When a Na–B defect pair (Na_Mg–B_Mg) in MgO (charge 0, atom: B with 3 O at 1.40 to 1.43 Å, 2 Mg at 2.43 to 2.44 Å and 1 Na at 2.44 Å, part of the defect) is calculated with PBEsol ΔSCF on r²SCAN geometries (remark: such values missed their lab check, which had only other elements), the B 1s core-level shift with respect to B_Mg in the +1 charge state is -0.62 eV.
When anatase TiO2 with 1 Er for Ti and 1 Ta for Ti in 16 formula units (lowest arrangement found, stress-free, space group P1, the ideal anatase cell's axes a ≤ b) is calculated with LDA (remark: the same calculation in r2SCAN+rVV10 missed its lab check; the cell is polar, so this may be a frozen ferroelectric's response), the frequency of the soft mode polarized along a is 108 cm⁻¹, the soft phonon frequency for polarization along b is 235 cm⁻¹, the soft-mode frequency (E ∥ c) is 307 cm⁻¹, the relative contribution of the soft mode to the lattice dielectric constant along a is 0.11, the soft-mode share of the b-axis lattice permittivity is 0.53 and the relative contribution of the soft mode to the lattice dielectric constant along c is 0.15.
When a vacancy–Y defect pair (v_O–Y_Zr) in HfO4Zr (Pc) (on the O site with 1 Hf + 2 Zr neighbours at a mean 2.11 Å, net spin 1 μB at charge +2 and 0 μB at charge +1) is calculated with HISS (remark: from an extrapolated curve; such values missed their lab check), the Franck–Condon energy EFC in final charge state +2, from the ground-state geometry of initial charge state +1 is 1.35 eV and the mean number of phonons emitted (Huang–Rhys factor) on relaxing in charge state +2 from the charge +1 geometry is 41.
We ran optB88-vdW//rev-vdW-DF2 on CNH on η2-CuAl(001), Al/Cu termination, axes chosen so that b < c < a (remark: the same calculation in rev-vdW-DF2 missed its lab check) and found that its formation energy w.r.t. CH4(g) + NH3(g) + H2(g) is 2.13 eV.
When substitutional Li on the Al site in AlN (charge -1, spin 1/2, about C3v symmetry, nucleus: N with 3 Al at 1.82 to 1.85 Å and 1 Li at 1.95 Å, 3.34 Å from the atom with the most spin, mean of 3 alike) is calculated with r²SCAN on HSE06 geometries (remark: the sign means little, as η is near 1), the quadrupolar coupling constant CQ for nitrogen-14 is -0.53 MHz.
We ran PBEsol on adsorbed atomic F on the (110) surface of W (Im-3m) (unreconstructed, with the step along [1-11], on the vicinal (5 4 -1) surface with terraces 11.6 Å wide, one F per 8.2 Å of step, with F in the terrace's middle, bonded to 2 W of the terrace) (remark: not checked against measurements) and found that its E − E(most stable terrace site) is 0.01 eV.
We ran HSE06 on r²SCAN geometries on an O atom (bonded to 1 Ga and 2 Zn; 3.17 Å from the defect) at an O vacancy holding two H (charge +2; as one H on metal and a hydroxyl; the missing O was bonded to 1 Ga and 3 Zn; nearest metals Ga at 1.7 Å, Zn at 2.3 Å, Zn at 2.8 Å, Zn at 3.0 Å and Zn at 3.4 Å) in a-GaZnO (Ga:Zn = 1:2) (remark: such values missed their lab check; a learned potential made the glass) and found that its ¹⁷O quadrupolar coupling constant C_Q is 4.56 MHz.
When gaseous RuOF3I is calculated with ωB97X-D3(BJ), the electric dipole magnitude is 2.72 D.
When one H2 molecule in La2Si2O7 in non-crystalline form (at one cell's lowest site, centred 2.59 Å from the nearest atom of the undisturbed glass, closest contact H to O 2.36 Å) is calculated with r²SCAN on r²SCAN+rVV10 geometries (remark: not checked against measurements; a learned potential made the glass), the E(host + dissolved gas) − E(host) − E(free gas) is 0.03 eV.
We ran HSE06 on Al on Y's site next to Hf on Y's site in cubic Y2O3 (Ia-3) (charge 0, spin 1/2, on the Y site with 6 O at a mean 2.28 Å and the Y site with 6 O at a mean 2.28 Å, about C1 symmetry, nucleus: Y with 6 O at 2.26 to 2.35 Å, 3.8 Å from the atom with the most spin) (remark: hardly checked against measurements for such a metal; the orbital term is left out, and may be large; the isotropic part lacks core polarization) and found that its smallest-magnitude principal value of the ⁸⁹Y hyperfine tensor is -17.9 MHz, its intermediate-magnitude principal value of the ⁸⁹Y hyperfine tensor is -18.7 MHz and its yttrium-89 principal hyperfine coupling of greatest magnitude is -26.1 MHz.
We ran harmonic transition-state theory on optB88-vdW//rev-vdW-DF2 on the reaction Mo(C6H6)2* + O* → Mo(C6H6)* + cyclo[CH(O)CHCHCHCHCH]* on Mo(111) (remark: the same calculation in rev-vdW-DF2 missed its lab check on barriers; the path may rise further; only an estimate, as no saddle converged) and found that its log10 of the forward rate constant in s⁻¹ at 200 °C, per site at unit coverages is 4.1, its log10 of the forward rate constant in s⁻¹ at 300 °C, per site at unit coverages is 5.6, its log10 of the forward rate constant in s⁻¹ at 400 °C, per site at unit coverages is 6.6 and its 300 °C reverse rate constant per site at unit coverages, log10(k/s⁻¹) is -19.0.
When Sr/Sn co-substituted AlN in the layered hexagonal phase, kept flat, with cation-site fractions of 8.33% and 8.33%, respectively (stress-free, one quasi-random Al40Sr4Sn4N48 cell) is calculated with PBEsol (remark: not checked against measurements), the unit-cell parameter a is 3.408 angstrom and the unit-cell edge c is 4.357 angstrom.
We ran HSE06 on an O–N defect pair (O_N–N_O) in N2OSi2 (Cmc21) (charge -1, spin 1/2, about C1 symmetry, nucleus: O with 2 Si at 1.62 Å, 3.5 Å from the atom with the most spin) (remark: this charge is never the stable one) and found that its ¹⁷O isotropic hyperfine coupling constant is -7.35 MHz, its anisotropic part b of the ¹⁷O hyperfine interaction (A∥ = a_iso + 2b) is -1.42 MHz, its CQ(¹⁷O) is -5.47 MHz, its EFG asymmetry (Vxx − Vyy)/Vzz is 0.06, its net unpaired spin inside the atomic Voronoi polyhedron is 0.036 electrons and its integrated s spin density inside the atomic PAW sphere is 0.001 electrons.
When the reaction Mg-O + H2 → Mg-H + H-O of one molecule with one Mg-O bond in MgSiO3 in non-crystalline form (at one 2.01 Å bond picked for a low transition state, with the attacked Mg bonded to 4 O, and the leaving O to 1 Si and 3 Mg at angles of 88°, 91° and 122° to the bond) is calculated with rev-vdW-DF2 on r²SCAN+rVV10 geometries (remark: barely checked against measurements; a learned potential made the glass; other bonds change too; probably about 0.2 eV too low, to judge by coupled cluster on molecules; the search is unsure in glasses with a metal; a higher saddle may lie on the way), the ETS − E(lowest state of the molecule beside the bond) is 0.83 eV.
We ran PBEsol on rescaled r²SCAN geometries on an additional F atom in a-Mo2C (in one cell, at the highest saddle of the easiest endless path, with nearby atoms Mo 2.04, Mo 2.06, Mo 2.24, Mo 2.36, Mo 2.49 Å away, without zero-point energy) (remark: not checked against measurements; a site's energy may be too low, if the glass itself settled; a most stable site has a host atom moved to another place, and a lower one may have been missed; an unconverged hop may be higher; for H in metallic glasses such barriers are mostly above the measured ones; a learned potential made the glass) and found that its Ea,diff is 1.99 eV.
When the band of the O-H stretch of hydrogen-bonded OH bonded to Hf and Si (one mode per cell) at the reacting site before the step O-H* + O-HfI3* → (O)2HfI2* + HI (earlier: HfI4 binds at O-H and loses I as HI) on OH-terminated amorphous SiO2 (4.1 OH nm⁻²) (1.5 nm² cell) is calculated with PBEsol (remark: not checked against measurements; one small patch, and a learned potential made the glass), the IR intensity per cell with the field normal to the surface is 110 km/mol.
When an N atom (bonded to 4 Ga at 1.92 to 1.99 Å; 3.3 Å from the defect's centre; 3.5 Å into the GaN from the interface) at an N vacancy (charge -1; 4.4 Å into the GaN from the interface) in a stack of SiO2 on GaN(1-100) is calculated with PBEsol ΔSCF on HSE06 geometries (remark: atoms' shifts narrowly missed their lab check; one small model of the interface), the N 1s chemical shift relative to the same atom in the absence of the defect is -0.69 eV, the initial-state part of the defect-induced N 1s BE shift (same atom, with vs. without the defect) is -0.58 eV and the screening part of the defect-induced N 1s core-level shift (same atom, with vs. without the defect) is -0.11 eV.
We ran PBEsol on a 3-atom Bi cluster on θ-TaN(0001), with a full layer of NH in the places of the next N (lowest form found, unreacted with the surface) (remark: the same calculation in r2SCAN+rVV10 missed its lab check; the intact adatom is only metastable; an idealized termination) and found that its per-atom dissociation energy of the supported cluster into isolated adatoms is 1.24 eV and its ΔE for detaching one adatom to infinite separation on the surface is 1.91 eV.
When the band of the in-plane vibration of H bonded to three Ru (the lower in wavenumber of 2 such; one mode per cell) at the reacting site after the step NMe2* → MeN=CH2* + H* (earlier: NMe2 is adsorbed alone) on bare Ru(0001) surface (1.0 nm² cell) is calculated with PBEsol (remark: not checked against measurements; the product may have lower forms), the IR intensity per cell with the field normal to the surface is 0.1 km/mol.
When a free-standing (100) film of 6 cation layers cut from non-polar orthorhombic (Pbcn) HfO2 (indexed on a 4.9 × 5.7 × 5.2 Å cell, with 1 × (O replaced by NH) on each face per 30 Å² cell) is calculated with HSE06 on r²SCAN+rVV10 geometries (remark: not checked against measurements; it may have no barrier to the lower form; only metastable), the E_surf (mean of both faces, relative to the crystal and free NH3 and H2O at 0 K) is 2.6 J m-2, the ΔE vs. bulk m-phase (P21/c) and free NH3 and H2O at 0 K is 880.5 meV per cation and the E_sub per O replaced by NH (referenced to the clean slab, NH3 consumed, H2O formed, negative if favored) is 1.292 eV.
We ran HISS on fluorine incorporated in place of oxygen in a low-density amorphous InGaZnO4 network (mass density 5.53 g/cm³) (at an O site originally bonded to Zn at 1.82 Å, Ga at 1.90 Å, In at 2.21 Å, In at 2.49 Å) (remark: a learned potential made the glass; not checked against measurements; one site in one model) and found that its Fermi level, counted upwards from the conduction band minimum, at which the ion takes two electrons and parts into a neutral O vacancy and a distant ion (charge +1) is -0.02 eV.
When a Ga atom (neighbours O at 1.85, 1.89, 1.94 and 2.00 Å; H at 1.63 Å; nearest metal Ga at 3.09 Å; 1.63 Å from the defect) at interstitial H (charge -1; as H on metal; nearest metals Ga at 1.6 Å, Zn at 1.8 Å, Ga at 2.8 Å, Ga at 2.9 Å and Ga at 3.0 Å) in a-In–Ga–Zn–O with cation ratio In:Ga:Zn = 1:4:1 is calculated with r²SCAN (remark: not checked against measurements; a learned potential made the glass; usually not the lowest form at this charge; without the cell's charged background, about 0.2 eV higher per unit of positive charge; with the core hole its sign may differ), the Ga 1s binding energy shift without final-state effects, relative to the Ga average in the defect-free film is -0.74 eV and the change in the atom's initial-state Ga 1s binding energy on introducing the defect is -0.62 eV.
We ran r²SCAN+rVV10 on the reaction Al-N + H2 → Al-H + H-N of one molecule with one Al-N bond in Al3O3N in non-crystalline form (at one 2.04 Å bond picked for a low transition state, with the attacked Al bonded to 1 O and 3 N, and the leaving N to 4 Al at angles of 107°, 110° and 112° to the bond) (remark: a learned potential made the glass; other bonds change too) and found that its ΔE_ZPE at the TS (vs. free gas + empty glass) is 0.18 eV.
When Cr at the Σ5 (001) twist grain boundary in fcc Rh (one solute atom per 0.72 nm²) is calculated with RPBE (remark: only its sign in r2SCAN was checked against measurements), the change in ideal work of separation per segregant atom, Rice-Wang thermodynamic model, segregant at its most favourable site on either fracture surface (negative if embrittling) is -0.14 eV.
We ran HSE06 on r²SCAN+rVV10 geometries on monoclinic (P21/c) Hf0.5Zr0.5O2 with Zn on 3.12% of the cation sites and compensating vacancies on 1.56% of the O sites (clamped to the polar phase's (111) plane at +2% biaxial strain, in its own lowest orientation, one quasi-random Zr16Hf15ZnO63 cell) (remark: not checked against measurements) and found that its calculated band-gap energy (counting any defect levels) is 5.1 eV.
We ran r²SCAN on Ti at the Σ17 symmetric tilt GB in fcc Cu with boundary plane (410) and tilt axis [001] (substituting for Cu, 1.26 solute atoms per nm²) (remark: the functionals differ on the solute's moment) and found that its titanium solute magnetic moment is 0.65 Bohr magnetons.
When a single Au adatom on monolayer WS2 under 1.5% of biaxial tension is calculated with r²SCAN+rVV10 (remark: this method missed its lab check on metal adatoms), the adatom adsorption energy E_ads (gas-phase atom as zero, negative if bound) is -0.968 eV.
We ran HSE06 on r²SCAN geometries on the In PKA in As2GaIn (CuAu-ordered zinc blende structure, bonded to 4 As, 144-atom cell at 0 K, kicked about 3° off [001], 50° from pointing at a bonded neighbour, on a line that passes 2.0 Å from the As atom 1.7 Å ahead, one trajectory after a recoil of 18.8 eV) (remark: not checked against measurements) and found that its E_stored (relaxed defect configuration) is 5.49 eV.
We ran rev-vdW-DF2//r²SCAN+rVV10 on the Ag(111) surface carrying 13.9 adsorbed fluorine atoms per nm², with no termination before adsorption (0.86 nm² cell) (remark: a rebuilt layer, which a real surface needn't reach; r2SCAN+rVV10 missed its lab check on level shifts) and found that its work function is 5.79 eV and its shift in work function (ΔΦ) caused by the surface modification is 1.05 eV.
When a free-standing slab model of the anatase (I41/amd) TiO2 (101) surface containing 6 cation layers (2×1 cell, bare, doped with 2 Lu for Ti and 1 O vacancy per 39 Å² cell, dopants in the second cation layer) is calculated with one-shot HSE06 on r²SCAN+rVV10 orbitals and geometries (remark: the same calculation in r2SCAN+rVV10 missed its lab check), the energy change on moving Lu from the film's middle to the site, negative if favorable is 0.092 eV per Lu.
We ran r²SCAN on substitutional N on the O site in cubic O3Sc2 (net spin 2 μB at charge +3 and 1 μB at charge +2) (remark: one charge is never the lowest (negative U); such values missed their lab check) and found that its energy of the effective phonon mode at charge +3, 1D configuration coordinate for the +3/+2 transition is 49 meV, its Franck–Condon energy EFC in final charge state +2, from the ground-state geometry of initial charge state +3 is 1.21 eV, its mean number of phonons emitted (Huang–Rhys factor) on relaxing in charge state +2 from the charge +3 geometry is 22, its energy of the effective phonon mode at charge +2, 1D configuration coordinate for the +3/+2 transition is 50 meV and its free-to-bound emission linewidth at 0 K (electron capture in charge state +3) is 0.63 eV.
We ran r²SCAN with HSE06 band edges on substitutional vanadium on the Al site in rhombohedral AlF3 (remark: a further charge may be stable; the carriers may be the host's own; a charge may not be stable; this method missed its lab check) and found that its q_max (stable charge states) is 2 e.